* orthorhombic LiScGeS4 [Pnma, no. 62], gap: G0W0, wavelength: 589, thickness: 500: r²SCAN with independent particles and G0W0's gap, at 589 nm sub-direct-gap refractive index n(589 nm) 2.39, birefringence Δn at 589 nm for a photon energy below the direct gap 0.200
* Mn2SiO4 [Fddd], gap: HSE06, wavelength: 589, thickness: 500: r²SCAN with independent particles and HSE06's gap, at 589 nm sub-direct-gap refractive index n(589 nm) 1.88, birefringence Δn at 589 nm for a photon energy below the direct gap 0.029